Zr-alloyed BaTiO₃ perovskite with 7 Zr on the Ti sublattice per 8 formula units, one quasi-random structure, cell and atomic positions fully optimized by LDA (remark: not checked against measurements) → total energy minus the combined energy of 0.125 BaTiO₃ and 0.875 BaZrO₃, each in the perovskite structure 30.4 meV per formula unit